According to PBEsol, the barium molybdenum tungsten oxide Ba6MoW3O18 (R3) has a ΔH_mix relative to Ba3W2O9 (R-3c) and Ba3Mo2O9 (R-3c) of -0.523 meV atom⁻¹ and a hole eff. mass (directional harmonic avg.) of 4.355 m_0.